First-principles data

orthorhombic WMoSe2I2 [Imm2, #44]
functional: r²SCAN
net magnetization: 0.0 Bohr magnetons per atom

monoclinic Li8Bi2PdO10 [C2/m, #12]
functional: r²SCAN
net magnetization: 0.0 Bohr magnetons per atom

rhombohedral LiAl2SbO6 [R3, #146]
functional: PBEsol, harmonic
PBEsol frequency of the lowest zone-center optical mode (imaginary given as negative): 219 cm-1
PBEsol maximum zone-center phonon frequency without the nonanalytic term: 735 cm-1
lowest cell-doubling zone-boundary phonon frequency from PBEsol (imaginary frequencies given as negative): 136 cm-1
GGA-PBEsol frequency of the leading phonon instability (negative, 0 if absent): 0 cm-1
ω_max (PBEsol phonons): 810 cm-1
average phonon wavenumber in GGA-PBEsol: 438 cm-1

Sm3InN [Pm-3m]
functional: GGA-PBE
bulk modulus B_0: 81 GPa